r²SCAN+rVV10 run on t-Hf0.5Zr0.5O2:Gd (P42/nmc) with 12.5% Gd on the cation sublattice and 3.12% charge-compensating V_O on the O sublattice, clamped to the polar phase's (001) plane at +2% biaxial strain, in its own lowest orientation, one quasi-random Hf14Zr14Gd4O62 cell (remark: this method missed its lab check; the tetragonal cell is distorted, and is tetragonal only on average) finished: energy relative to the polar Pca21 film = 12.0 meV per formula unit
HSE06 on r²SCAN+rVV10 geometries run on antipolar Pbca-HfO2 with 12.5% of the host cations replaced by scandium and 3.12% of the oxygen sites left vacant to compensate, clamped to the polar phase's (001) plane at 0% biaxial strain, in its own lowest orientation, one quasi-random Hf28Sc4O62 cell (remark: not checked against measurements) finished: energy relative to the polar Pca21 film = -5.4 meV per formula unit
LDA run on polar o-ZrO2 with 6.25% of the cations replaced by Ce, clamped to the polar phase's (001) plane at +2% biaxial strain, in its own lowest orientation, one quasi-random Zr30Ce2O64 cell (remark: not checked against measurements) finished: energy relative to the polar Pca21 film = -9.6 meV per formula unit
r²SCAN run on polar orthorhombic (Pca21) ZrO2 with uncompensated vacancies on 1.56% of the O sites, clamped to the polar phase's (111) plane at 0% biaxial strain, in its own lowest orientation, Zr32O63 cell (remark: not checked against measurements) finished: energy relative to the polar Pca21 film = 0.0 meV per formula unit
LDA run on t-ZrO2:Sc (P42/nmc) with 12.5% Sc on the cation sublattice and 3.12% charge-compensating V_O on the O sublattice, clamped to the polar phase's (001) plane at +2% biaxial strain, in its own lowest orientation, one quasi-random Zr28Sc4O62 cell (remark: the same calculation in r2SCAN+rVV10 missed its lab check; the polar phase is strongly distorted; the tetragonal cell is distorted, and is tetragonal only on average) finished: energy relative to the polar Pca21 film = -25.7 meV per formula unit
r²SCAN run on t-ZrO2:Y (P42/nmc) with 12.5% Y on the cation sublattice and 3.12% charge-compensating V_O on the O sublattice, clamped to the polar phase's (001) plane at +2% biaxial strain, in its own lowest orientation, one quasi-random Zr28Y4O62 cell (remark: the same calculation in r2SCAN+rVV10 missed its lab check; a more distorted form of the stress-free polar phase is lower; the tetragonal cell is distorted, and is tetragonal only on average) finished: energy relative to the polar Pca21 film = -17.4 meV per formula unit
GGA-PBEsol run on non-polar orthorhombic (Pbcn) HfO2 with Er on 6.25% of the cation sites and compensating vacancies on 1.56% of the O sites, clamped to the polar phase's (001) plane at -2% biaxial strain, in its own lowest orientation, one quasi-random Hf30Er2O63 cell (remark: not checked against measurements) finished: energy relative to the polar Pca21 film = 54.4 meV per formula unit
r²SCAN+rVV10 run on centrosymmetric orthorhombic (Pbcn) HfO2 with Y dopants on 6.25% and Nb dopants on 6.25% of the metal sites, clamped to the polar phase's (001) plane at -2% biaxial strain, in its own lowest orientation, one quasi-random Hf28Y2Nb2O64 cell (remark: not checked against measurements) finished: energy relative to the polar Pca21 film = 27.5 meV per formula unit
LDA run on tetragonal (P42/nmc) Hf0.5Zr0.5O2 with Zn on 3.12% of the cation sites and compensating vacancies on 1.56% of the O sites, clamped to the polar phase's (001) plane at 0% biaxial strain, in its own lowest orientation, one quasi-random Zr16Hf15ZnO63 cell (remark: the same calculation in r2SCAN+rVV10 missed its lab check) finished: energy relative to the polar Pca21 film = 29.3 meV per formula unit
GGA-PBEsol run on polar o-Hf0.5Zr0.5O2 with 12.5% of the cations replaced by Ce, clamped to the polar phase's (111) plane at 0% biaxial strain, in its own lowest orientation, one quasi-random Hf14Zr14Ce4O64 cell (remark: not checked against measurements) finished: energy relative to the polar Pca21 film = 0.0 meV per formula unit
r²SCAN run on polar orthorhombic (Pca21) Hf0.5Zr0.5O2 with Mg on 6.25% of the cation sites and compensating vacancies on 3.12% of the O sites, clamped to the polar phase's (111) plane at -2% biaxial strain, in its own lowest orientation, one quasi-random Hf15Zr15Mg2O62 cell (remark: not checked against measurements) finished: energy relative to the polar Pca21 film = 0.0 meV per formula unit
LDA run on t-Hf0.5Zr0.5O2:Er (P42/nmc) with 6.25% Er on the cation sublattice and 1.56% charge-compensating V_O on the O sublattice, clamped to the polar phase's (001) plane at 0% biaxial strain, in its own lowest orientation, one quasi-random Hf15Zr15Er2O63 cell (remark: the same calculation in r2SCAN+rVV10 missed its lab check; the tetragonal cell is distorted, and is tetragonal only on average) finished: energy relative to the polar Pca21 film = 20.4 meV per formula unit
HSE06 on r²SCAN+rVV10 geometries run on monoclinic (P21/c) HfO2 with Be on 3.12% of the cation sites and compensating vacancies on 1.56% of the O sites, clamped to the polar phase's (001) plane at 0% biaxial strain, in its own lowest orientation, one quasi-random Hf31BeO63 cell (remark: not checked against measurements) finished: energy relative to the polar Pca21 film = -63.7 meV per formula unit
r²SCAN+rVV10 run on tetragonal (P42/nmc) Hf0.5Zr0.5O2 with Ga on 12.5% of the cation sites and compensating vacancies on 3.12% of the O sites, clamped to the polar phase's (111) plane at +2% biaxial strain, in its own lowest orientation, one quasi-random Hf14Zr14Ga4O62 cell (remark: this method missed its lab check; the polar phase is strongly distorted; the tetragonal cell is distorted, and is tetragonal only on average) finished: energy relative to the polar Pca21 film = -27.0 meV per formula unit
r²SCAN run on antipolar orthorhombic (Pbca) HfO2 with La on 12.5% of the cation sites and compensating vacancies on 3.12% of the O sites, clamped to the polar phase's (111) plane at 0% biaxial strain, in its own lowest orientation, one quasi-random Hf28La4O62 cell (remark: not checked against measurements) finished: energy relative to the polar Pca21 film = -0.7 meV per formula unit
r²SCAN+rVV10 run on antipolar orthorhombic (Pbca) HfO2 with Sc on 6.25% of the cation sites and compensating vacancies on 1.56% of the O sites, clamped to the polar phase's (001) plane at +3% biaxial strain, in its own lowest orientation, one quasi-random Hf30Sc2O63 cell (remark: not checked against measurements) finished: energy relative to the polar Pca21 film = -32.3 meV per formula unit
r²SCAN+rVV10 run on polar orthorhombic (Pca21) Hf0.5Zr0.5O2 with Sr on 3.12% of the cation sites and compensating vacancies on 1.56% of the O sites, clamped to the polar phase's (111) plane at -2% biaxial strain, in its own lowest orientation, one quasi-random Zr16Hf15SrO63 cell (remark: not checked against measurements) finished: energy relative to the polar Pca21 film = 0.0 meV per formula unit
r²SCAN run on monoclinic (P21/c) ZrO2 with Sn on 6.25% of the cation sites, clamped to the polar phase's (001) plane at -2% biaxial strain, in its own lowest orientation, one quasi-random Zr30Sn2O64 cell (remark: not checked against measurements) finished: energy relative to the polar Pca21 film = -39.0 meV per formula unit
HSE06 on r²SCAN+rVV10 geometries run on tetragonal (P42/nmc) Hf0.5Zr0.5O2 with uncompensated vacancies on 1.56% of the O sites, clamped to the polar phase's (111) plane at 0% biaxial strain, in its own lowest orientation, one quasi-random Hf16Zr16O63 cell (remark: the same calculation in r2SCAN+rVV10 missed its lab check) finished: energy relative to the polar Pca21 film = 52.1 meV per formula unit
r²SCAN run on P21/c-ZrO2, clamped to the polar phase's (011) plane at 0% biaxial strain, in its own lowest orientation (remark: not checked against measurements) finished: energy relative to the polar Pca21 film = 49.4 meV per formula unit
HSE06 on r²SCAN+rVV10 geometries run on tetragonal (P42/nmc) HfO2 with Nd on 6.25% of the cation sites and compensating vacancies on 1.56% of the O sites, clamped to the polar phase's (111) plane at -2% biaxial strain, in its own lowest orientation, one quasi-random Hf30Nd2O63 cell (remark: the same calculation in r2SCAN+rVV10 missed its lab check; the tetragonal cell is distorted, and is tetragonal only on average) finished: energy relative to the polar Pca21 film = 4.2 meV per formula unit
GGA-PBEsol run on antipolar Pbca-ZrO2 with 6.25% of the host cations replaced by lanthanum and 1.56% of the oxygen sites left vacant to compensate, clamped to the polar phase's (001) plane at 0% biaxial strain, in its own lowest orientation, one quasi-random Zr30La2O63 cell (remark: not checked against measurements) finished: energy relative to the polar Pca21 film = -3.1 meV per formula unit
LDA run on Hf0.5Zr0.5O2:Sn (6.25 cat%) in the monoclinic P21/c phase, clamped to the polar phase's (111) plane at -2% biaxial strain, in its own lowest orientation, one quasi-random Hf15Zr15Sn2O64 cell (remark: not checked against measurements; the monoclinic phase is strongly distorted) finished: energy relative to the polar Pca21 film = 10.6 meV per formula unit
HSE06 on r²SCAN+rVV10 geometries run on monoclinic (P21/c) HfO2 with Gd on 6.25% of the cation sites and compensating vacancies on 1.56% of the O sites, clamped to the polar phase's (111) plane at +2% biaxial strain, in its own lowest orientation, one quasi-random Hf30Gd2O63 cell (remark: not checked against measurements) finished: energy relative to the polar Pca21 film = 11.0 meV per formula unit